DFT results

crystal; space group; case; theory; density of states within about 0.4 eV of the Fermi level [states/eV per atom]
ScPd2Zn3; P6/mmm; -; BEEF-vdW; 0.557
Sn2Ge3C; Cm; neutral C vacancy, 30-atom cell; AM05; 0.262
ScNb2Rh9; P4/mmm, tetragonal; Pt_{Rh} (site 4 of 4), 11.1% Pt; vdW-DF-cx; 0.742
La3Cu; Pnma, orthorhombic; Lu_{La} (15-fold site), 1 in 24; optB86b-vdW; 1.339
Y6BiO12; R-3, rhombohedral; -; vdW-DF-cx; 0.591
Nb2Pd; P4/nmm, tetragonal; Ta_{Nb} (next to 13 Nb and 1 Pd), 1 in 16; r2SCAN+SOC; 0.790
Ni3Zn2B; C2/m, monoclinic; Ga_{B}, 1 in 6; WC; 0.420
Nb5Cu4Si4; I4/m, tetragonal; -; LDA; 0.344